First-principles data

BaSr5Au4Zn4As8 (space group C2/m, monoclinic), at a pressure of 1 GPa by DFT-r2SCAN → longest Au bond length in the first coordination shell 2.563 Å, relative volume variation -1.650 %
Au8In2Bi (space group P-1, triclinic), +1.6% (100) biaxial strain by DFT-r2SCAN (remark: doubtful: two programs disagree under PBEsol) → longest Au bond length in the first coordination shell 3.347 Å
NaAuO2 (space group Cmcm, orthorhombic) by DFT-PBEsol → longest Au bond length in the first coordination shell 2.007 Å
AuIn (space group Pnma, orthorhombic), [100] axis strained uniaxially by +3.6% by DFT-r2SCAN → longest Au bond length in the first coordination shell 2.938 Å, ⟨ε⊥⟩ -1.563 %